Computed values

compound	space group	case	functional	remark	result
Ir<sub>2</sub>Co<sub>8</sub>NiPt intermetallic	C2, no. 5	-	MS-B86bl	-	computed band gap 0.00 eV
NpMn<sub>2</sub>Ge<sub>2</sub> (neptunium manganese germanide)	I4/mmm, no. 139	-	HSE06	not the ground state	computed band gap 0.00 eV
Nb<sub>2</sub>W<sub>7</sub> intermetallic	P-3m1, no. 164	-	LDA	doubtful: it includes the strain energy of another functional's geometry	heat of formation -0.04 eV per atom
UCo<sub>2</sub>Ni<sub>2</sub>Sn intermetallic	Imm2, no. 44	-	HSE06	doubtful: it includes the strain energy of another functional's geometry	heat of formation 0.10 eV per atom
CoC<sub>4</sub>N<sub>2</sub>H<sub>4</sub>F<sub>2</sub>	Cmmm, no. 65	-	r2SCAN+rVV10	not the ground state	net magnetization 0.23 μB/atom
Pd<sub>6</sub>Se (palladium selenide)	R-3m, no. 166	-2% uniaxial strain along [1-100]	PET-OMat-S (machine-learned potential)	-	ΔE vs. the undeformed cell 0.501 meV per atom; axial stress under uniaxial loading (tensile positive) -0.648 GPa
C12H14N4O6Zn	P-1	at 2 GPa	r2SCAN+D4	-	electron effective mass m* 1.57 m0
Mn<sub>2</sub>Co<sub>2</sub>Al<sub>7</sub> intermetallic	C2/m, no. 12	-1% biaxial strain in the (001) plane	r2SCAN	-	net magnetization 0.59 μB/atom
Co2RuNiCu3	Amm2	-	vdW-DF2	doubtful: it includes the strain energy of another functional's geometry	heat of formation 0.25 eV per atom
WCo<sub>4</sub>Rh<sub>4</sub> intermetallic	Cm, no. 8	+2% biaxial strain in the (100) plane	SevenNet-0 (machine-learned potential)	-	mean in-plane normal stress in the tension-positive convention 7.023 GPa
Ru<sub>3</sub>CuPtNi<sub>7</sub> intermetallic	Pmmm, no. 47	-	PBEsol	-	heat of formation 0.16 eV per atom
bismuth-IV	-	-2% uniaxial strain along [010]	HSE06	doubtful	ΔE vs. the undeformed cell 1.601 meV per atom